First-principles data

At the r2SCAN+rVV10 level, In substituting for Zn (In_Zn) in rhombohedral Rh4 Sc2 Sn1 Zn1 (R-3m, no. 166) (1 out of 4) shows an average DOS within approximately ±0.4 eV of the Fermi level of 0.396 states/eV per atom.

According to vdW-DF-cx, neutral interstitial N (N_i) in monoclinic Au6 Mg1 Zn5 (C2/m, no. 12) (supercell size: 24 atoms) has an average DOS within approximately ±0.4 eV of the Fermi level of 0.253 states/eV per atom.

According to PBEsol, Ni substituting for Cu (Ni_Cu) in hexagonal Co5 Cu2 Ru1 (P-6m2, no. 187) (dopant: Ni, 12.5%) has an average DOS within approximately ±0.4 eV of the Fermi level of 1.027 states/eV per atom, a spin polarization around the Fermi energy of -33.57 %, a net spin magnetization integrated over the cell of 31.78 Bohr magnetons and a largest on-site spin moment of 1.631 Bohr magnetons.

At the r2SCAN level, neutral antisite Cu on the Ir sublattice (Cu_Ir) (next to 12 Ir) in tetragonal Cu1 Ir3 (P4/mmm, no. 123) (supercell size: 32 atoms) shows an average DOS within approximately ±0.4 eV of the Fermi level of 0.842 states/eV per atom.

At the HSE06 level, Pd5Au2Al (I4/mmm) shows an average DOS within approximately ±0.4 eV of the Fermi level of 0.440 states/eV per atom.

According to MS0, cubic Al1 Cr1 La6 O2 (Fm-3m, no. 225) has an average DOS within approximately ±0.4 eV of the Fermi level of 0.832 states/eV per atom, a spin polarization around the Fermi energy of -0.08 % and a largest on-site spin moment of 3.993 Bohr magnetons.

According to PBEsol, orthorhombic Co3 Mo1 W2 (Pmm2, no. 25) has an average DOS within approximately ±0.4 eV of the Fermi level of 1.175 states/eV per atom.

According to r2SCAN, monoclinic B1 Ga2 Mn2 Y2 (C2/m, no. 12) has an average DOS within approximately ±0.4 eV of the Fermi level of 0.593 states/eV per atom, an isotropic shear modulus μ (Hill approximation) of 59.92 GPa, a polycrystalline Young's modulus (Hill) of 153.5 GPa, a ν (Hill average) of 0.281, a longitudinal sound velocity vl (polycrystalline) of 5.611 km s⁻¹ and a shear sound speed (polycrystalline) of 3.099 km s⁻¹.

At the vdW-DF-C09 level, Ru substituting for Cu in triclinic CuWO4 (P-1) (1 in 4) (remark: not the ground state) shows an average DOS within approximately ±0.4 eV of the Fermi level of 0.454 states/eV per atom, a spin polarization around the Fermi energy of -52.90 %, a net spin magnetization integrated over the cell of 2.997 Bohr magnetons and a largest on-site spin moment of 0.981 Bohr magnetons.

According to SCAN+rVV10, a neutral Sb self-interstitial (Sb_i) in hexagonal Pd1 Sb1 Sr1 (P6_3/mmc, no. 194) (supercell size: 24 atoms) (remark: doubtful) has an average DOS within approximately ±0.4 eV of the Fermi level of 0.349 states/eV per atom.

According to vdW-DF3-opt1, As substituting for Sb (As_Sb) in tetragonal Cu2 Sb1 Ti1 (P4/mmm, no. 123) (1 out of 8) has an average DOS within approximately ±0.4 eV of the Fermi level of 0.489 states/eV per atom.

According to HSE06, cubic Ca3 Ge4 Ru4 (I-43m, no. 217) has an average DOS within approximately ±0.4 eV of the Fermi level of 0.368 states/eV per atom.